{"formula": "NiRu4Ga5 intermetallic", "sg": "P4/mmm", "xc": "r²SCAN", "reflection dip wavelength λ_dip [nm]": 620, "reflectance at the dip minimum [%]": 35}
{"formula": "tantalum gallium carbide Ta2GaC", "sg": "R-3m", "xc": "r²SCAN", "reflection dip wavelength λ_dip [nm]": 430, "reflectance at the dip minimum [%]": 44}
{"formula": "HfRh2 intermetallic", "sg": "Cmmm", "xc": "r²SCAN", "reflection dip wavelength λ_dip [nm]": 440, "reflectance at the dip minimum [%]": 50}
{"formula": "calcium yttrium scandium arsenide CaY2ScAs4", "sg": "P2/m", "xc": "r²SCAN", "reflection dip wavelength λ_dip [nm]": 420, "reflectance at the dip minimum [%]": 28}
{"formula": "Ir2AuBe3", "sg": "P4/mmm", "xc": "r²SCAN", "reflection dip wavelength λ_dip [nm]": 550, "reflectance at the dip minimum [%]": 40}
{"formula": "La2PdAl3 intermetallic", "sg": "P63/mmc", "xc": "r²SCAN", "reflection dip wavelength λ_dip [nm]": 740, "reflectance at the dip minimum [%]": 58}
{"formula": "Fe3Co5", "sg": "R-3m", "xc": "r²SCAN", "reflection dip wavelength λ_dip [nm]": 540, "reflectance at the dip minimum [%]": 49}
{"formula": "Zr2Mn intermetallic", "sg": "P-3m1", "xc": "r²SCAN", "reflection dip wavelength λ_dip [nm]": 430, "reflectance at the dip minimum [%]": 52}